[HSE06 ΔSCF on r²SCAN+rVV10 geometries] silanol-terminated SiO2 (α-cristobalite, (101) face) with 4.9 single ≡Si–OH sites per nm², O atom (in C5H14InO; bonded to H, C and In; accepting an H bond from O, donating an H bond to O) of reacted InMe2(OiPr) (turned into C5H14InO (with H from the slab, on O)), 0.61 nm⁻² coverage (remark: its lab check passed, but had no case like this; other products may be lower): core-level O 1s binding energy (from the vacuum level of the adsorbate-free surface, calibrated to one measured line) = 538.92 eV, core-level O 1s binding-energy shift (relative to the substrate's own line) = 0.97 eV